DFT results

Nb2Co3Ga (P63/mmc) was studied in r2SCAN+DMFT at 600 K with a fixed double counting, paramagnetic, where its paramagnet's gap by DMFT equals 0.0 eV, its mass enhancement by DMFT equals 1.36, its electronic heat capacity coefficient γ by DMFT, per formula unit equals 25.6 mJ/(mol K²), its largest instantaneous local moment along one axis by DMFT equals 1.74 μB and its paramagnet's largest lasting local moment along one axis by DMFT equals 0.28 μB.
Within r2SCAN+DMFT at 600 K with a fixed double counting, paramagnetic, orthorhombic Sc$_3$Co$_2$Ga$_9$ (Immm) is found to have a paramagnet's gap by DMFT of 0.0 eV, a mass enhancement by DMFT of 1.27, an electronic heat capacity coefficient γ by DMFT, per formula unit of 17.0 mJ/(mol K²), an instantaneous local moment by DMFT of 1.397 μB and a lasting local moment by DMFT of 0.21 μB.